Simulation summary

Calculations on alpha-CaF2 (111) (film thickness 6.3 Å) with DFT-PBEsol yield a mean distance to the nearest neighbour of 2.328 Å, a distance between the film's outermost nuclei of 4.706 Å and a shortest distance between two atoms of 2.314 Å.
Calculations on orthorhombic TiNiGe2 (010) (Pmn21) (film thickness 11.8 Å) with DFT (LDA) yield a density of states within about 0.2 eV of the Fermi level of 0.593 states/eV per atom.
Calculations on orthorhombic TiVGe2Si2 (110) (F222) (film thickness 8.4 Å) with MACE-MPA-0 (machine-learned potential) yield a surface energy of 1.9 J/m².
With DFT (LDA), we obtain for the Sb_S defect in a sheet of Nb2CS2 (Sb doping level: 7.14%) a density of states within about 0.4 eV of the Fermi level of 0.277 states/eV per atom.